Calculated properties

With HSE06 on r²SCAN geometries, we obtain for an O vacancy (charge +1; the missing O was bonded to 1 In, 1 Ga and 2 Zn; nearest metals Ga at 1.7 Å, In at 2.4 Å, Zn at 2.4 Å, Zn at 2.9 Å and Zn at 3.4 Å) in InGaZnO₄ (amorphous, quench rate = 270 K/ps) (remark: not checked against measurements; a learned potential made the glass; the structure isn't a minimum in HSE06; this form is never the stable one in HSE06) a square root of the second central moment of the full EPR spectrum due to In, Ga and H hyperfine interactions of 68.9 mT, an RMS field spread σB of the whole In, Ga and H EPR hyperfine pattern about its center of gravity (largest single-nucleus contribution excluded) of 33.8 mT and a participation ratio P of the spin distribution (~170-atom cell, whole cell = 1) of 0.041.